First-principles data

Within DFT-r2SCAN, rhombohedral PtSi64 in R-3m is found to have a number of electrons in occupied 5d states per Pt atom of 9.1, a DOS-weighted average of E − E_VBM over occupied Pt 5d states of -4.19 eV, a number of electrons in occupied 3p states per Si atom of 2.8 and a DOS-weighted average of E − E_VBM over occupied Si 3p states of -3.89 eV.
tetragonal LaFeO4 in I41/amd was studied in r2SCAN+U, where its number of electrons in occupied 5d states per La atom equals 1.1, its DOS-weighted average of E − E_VBM over occupied La 5d states equals -3.53 eV, its number of electrons in occupied 4f states per La atom equals 0.2, its DOS-weighted average of E − E_VBM over occupied La 4f states equals -2.54 eV, its number of electrons in occupied 3d states per Fe atom equals 5.7 and its DOS-weighted average of E − E_VBM over occupied Fe 3d states equals -5.45 eV.
Within r2SCAN+rVV10, orthorhombic La5In2Se2 in Cmce is found to have a number of electrons in occupied 5d states per La atom of 2.2, a centre of gravity of the occupied La 5d states with respect to the Fermi energy of -1.91 eV, a number of electrons in occupied 4f states per La atom of 0.1, a centre of gravity of the occupied La 4f states with respect to the Fermi energy of -1.63 eV, a number of electrons in occupied 5s states per In atom of 1.1 and a centre of gravity of the occupied In 5s states with respect to the Fermi energy of -5.38 eV.
monoclinic AuTeSe4 in C2/m was studied in r2SCAN+rVV10, where its number of electrons in occupied 4p states per Se atom equals 4.2 and its centre of gravity of the occupied Se 4p states with respect to the Fermi energy equals -3.99 eV.